Simulation summary

DFT-LDA gives Sr2InGa3O8 (space group R-3m) (remark: doubtful: it includes the strain energy of another functional's geometry) an energy relative to the composition-weighted average of SrIn<sub>2</sub>O<sub>4</sub> and SrGa<sub>2</sub>O<sub>4</sub> in their Fd-3m forms of 2.450 meV/atom.